Calculated properties

[GGA-PBEsol] Ga3AlP2As2 in Cm: minimum atomic pair distance r_min = 2.361 Å
[r²SCAN] (11-20) NaBeAs surface in P63/mmc, 5.7 Å thick layer: mean NN distance = 2.356 Å, height difference between the highest and lowest nuclei in the film = 4.155 Å, minimum atomic pair distance r_min = 2.048 Å
[rev-vdW-DF2] SnGe3AsS2Cl in Pm, 2D slab, 1-layer slab (remark: doubtful): ionisation energy = 4.38 eV
[GGA-PBEsol] (11-20) TaSiC2 surface in R3m, 6.4 Å thick layer: conduction band minimum below the vacuum level = 4.14 eV
[GGA-PBEsol] AuCuSb2 in P-3m1, (10-10) surface, 11.1 Å film: work function = 4.44 eV
[GGA-PBEsol] CaPbZrTiO6 in Pm: E_form = -2.87 eV atom⁻¹
[GGA-PBE] InSbNi2O6 in R3, neutral Sb-on-In antisite, 40-atom cell, from the pure elements (remark: not the ground state): E_form = 1.44 eV
[DFT-LDA] (100) Li3Cl2I surface in I4/mmm, 7.8 Å thick layer: surface formation energy = 0.24 J/m²
[GGA-PBE] (100) PtNi3Al4 surface in Cmmm, 14.6 Å thick layer: electronic DOS in a window of about ±0.2 eV centered on the Fermi energy = 0.438 states/eV per atom
[GGA-PBE] (11-20) PtSeTe surface in P3m1, 5.9 Å thick layer: surface formation energy = 0.68 J/m²
[WC] Mn2GaAl in Pmmm (remark: doubtful: it includes the strain energy of another functional's geometry): E_form = -0.18 eV atom⁻¹
[r²SCAN] TiNbAl6 in C2/m, neutral Al vacancy (next to 8 Al, 1 Nb and 3 Ti), 24-atom cell: electronic DOS in a window of about ±0.4 eV centered on the Fermi energy = 0.448 states/eV per atom
[GGA-PBEsol] (100) YPd2Sb2 surface in P4/nmm, 8.9 Å thick layer: electronic DOS in a window of about ±0.2 eV centered on the Fermi energy = 0.403 states/eV per atom
[GGA-PBE] In4AsP3 in Amm2: highest zone-center phonon frequency of the computed cell = 303.4 cm-1
[GGA-PBE] InGaAl2Sb4 in Pm, neutral In vacancy, 32-atom cell, from the pure elements (remark: doubtful: it includes the strain energy of another functional's geometry): E_form = 1.51 eV
[r²SCAN] (010) Si5C3 surface in Cm, 8.0 Å thick layer (remark: doubtful: it includes the strain energy of another functional's geometry): surface formation energy = 1.16 J/m²